First-principles data

We ran DFT (r2SCAN) on an NbOI2-type monolayer of NbOI2 (at +4% biaxial strain, uniform polarization reversal at fixed lattice) (remark: not checked against measurements) and found that its polarization reversal barrier is 212.63 meV per 8-atom cell.